compound; space group; method; remark; E_form [eV atom⁻¹]
Mo₃S₄Se₂; No. 156; rVV10; -; -0.60
BiAlO₃; No. 148; PBEsol; -; -2.16
MgLa₂Y; No. 123; PET-OMAD-S (machine-learned potential); doubtful: it relaxed to a cell whose proportions differ from the given one's by over 8%; 0.02
RuNiZnGa; No. 216; vdW-DF2; -; -0.13
La₃AlS; No. 221; PET-OMat-S (machine-learned potential); -; -0.79
Al2B6N5P3; P3m1; LDA; doubtful: it includes the strain energy of another functional's geometry; -0.71
Ta₂GaSi; No. 160; TM; -; -0.03
CaY₂AlO; No. 123; AM05; -; -1.40
CuIn₃P₂Se₂; No. 115; MACE-MPA-0 (machine-learned potential); -; -0.33
ordered MgAs₀.₅P₁.₅; No. 5; PBEsol; -; -0.35
Rb₂SnCl₄Br₂; No. 139; HSE06; doubtful: it includes the strain energy of another functional's geometry; -1.52
LaY₅Sc₂O₁₂; No. 1; MACE-MPA-0 (machine-learned potential); -; -3.69
Cu₇Al; No. 225; vdW-DF3-opt1; -; -0.09
PtNiAl2; P4/mmm; RPA@r2SCAN; -; -0.78
Hf₆NiGa₂; No. 189; r²SCAN; -; -0.42
CdHg4S5; Imm2; BLYP; doubtful: it includes the strain energy of another functional's geometry; -0.30